Calculated properties

crystal, case, functional, remark, result
"a-O-Hf-Si-N (18.2 at.% Hf, 18.2 at.% Si and 18.2 at.% N, balance O)", B interstitial (Bᵢ), DFT-HSE06, this method missed its lab check in oxides; a learned potential made the glass, standard deviation over sites of the vertical level above valence band (charge +2 to +3) 0.88 eV; standard deviation over sites of the vertical level above valence band (charge +2 to +1) 0.31 eV
a-TeO₂-Li₂O-Nb₂O₅ (molar ratio 80:5:15), -, r2SCAN+rVV10, a learned potential made the glass, harmonic heat capacity (500 K) 0.475 J/(g K); harmonic heat capacity (600 K) 0.491 J/(g K)
a-La₀.₅₅Si₀.₃₆Ba₀.₀₉O₁.₆₄, -, r2SCAN with HSE06's shift, a learned potential made the glass, calculated Tauc gap 5.691 eV; refractive index at 633 nm 1.869
a-Hf₀.₅₅Nb₀.₄₅O₂.₂₃, -, DFT-r2SCAN, a learned potential made the glass, static dielectric constant 22.129